DFT-r2SCAN gives orthorhombic ZrRhGe (zirconium rhodium germanide) in #62 a maximum phonon energy of 34 meV.